DFT results

Within DFT-r2SCAN, the neutral O vacancy (V_O) in BaPbSi2O6 (Cmcm, #63) (Wyck. 16h, x/a = 0.24, y/b = 0.15, z/c = 0.05, O-rich chemical potentials) is found to have a formation energy before geometry optimization of 5.77 eV and a total magnetic moment change ΔM of 0.0 μ_B.
The O vacancy (V_O) in alpha-pentalithium aluminate (multiplicity 8, Wyckoff letter c, fractional position 0.23, 0.24, 0.75) was studied in r2SCAN with HSE06 band edges (remark: further charges may be stable), where its full width at half maximum of the emission band at 300 K for hole capture at charge 0 equals 0.73 eV.
S on O's site next to Sn on Hf's site in monoclinic HfO2 (P21/c) was studied in DFT-r2SCAN (remark: S_O–Sn_Hf(+8) has rearranged away from the named sites; the host may rearrange around S_O–Sn_Hf(+8); S_O–Sn_Hf(+8) may not be converged; the host may rearrange around S_O–Sn_Hf(+6); S_O–Sn_Hf(+6) may not be converged; a level of S_O–Sn_Hf may be missing), where its E(8+/6+) - E_VBM equals -0.56 eV.
Interstitial O in Ga3AlO6 (R-3) was studied in r2SCAN with HSE06 band edges, where its ZPL (h⁺ capture at q = -2) equals 3.16 eV, its reorganization energy for hole capture by the q = -2 defect equals 1.51 eV, its mean energy of the phonons coupled to hole capture by a centre of charge -2 equals 44 meV, its crossing-point barrier for nonradiative multiphonon hole capture by the center in charge state -2 equals 0.45 eV, its photoluminescence peak energy for radiative recombination of a valence-band hole with the defect in charge state -2 equals 1.65 eV and its full width at half maximum of the emission band at 300 K for hole capture at charge -2 equals 0.73 eV.
Within r2SCAN+rVV10 with HSE06 band edges, Pt-site Ni (Ni_Pt) in rubidium hexachloroplatinate (Rb2PtCl6) (Fm-3m, #225) (remark: further charges may be stable) is found to have an unpaired-spin count for q = 0 of 0.00, an unpaired-spin count for q = -1 of 1 and an unpaired-spin count for q = -2 of 2.
A (010)-oriented surface of C9H7NaO7 (P-1, #2) (outermost layer H, subsurface O, from the bulk band edges) was studied in DFT-HSE06, where its IP equals 6.49 eV.
A (11-20)-oriented surface of Sr4PtO6 (R-3c, #167) (outermost layer 2 Sr, subsurface 2 O) was studied in DFT-r2SCAN, where its vertical relaxation of surface strontium (negative towards the centre of the slab) equals -0.22 Å.
Within DFT-r2SCAN, a (1-20)-oriented surface of ordered In0.7Ga0.3 (P-1, #2) (outermost layer In7Ga3, subsurface In7Ga3) is found to have a vertical relaxation of surface gallium (negative towards the centre of the slab) of -0.16 Å.
A random alloy of CaBiRu2O7 (Fd-3m) was studied in DFT-r2SCAN, where its enthalpy of mixing equals -45.8 meV atom⁻¹, its mixing enthalpy interaction parameter equals -1.008 eV per shared site, its spin magnetisation per atom equals 0.00 μB per atom, its volumetric mass density equals 6.94 g/cm³ and its relative excess volume V^E/V_Vegard equals -0.3 %.
Within r2SCAN with HSE06 band edges, Mg-site Al (Al_Mg) in ordered Mg0.5Zn0.5O (Pmc2_1, #26) is found to have an E(+/0) - E_VBM of 3.77 eV and an E_CBM - E(+/0) of 0.08 eV.
The N-vacancy pair (N_O–V_O) in magnesium oxide (MgO) was studied in DFT-HSE06, where its metastable E(4+/3+) - E_VBM equals 0.09 eV, its metastable E_CBM - E(4+/3+) equals 6.46 eV, its metastable E(3+/2+) - E_VBM equals 0.11 eV and its metastable E_CBM - E(3+/2+) equals 6.43 eV.
A (11-1)-oriented surface of Cu2Al2TeS3 (C2, #5) (outermost layer CuAlTeS, subsurface Cu, from the bulk band edges) was studied in DFT-r2SCAN, where its IP equals 5.52 eV.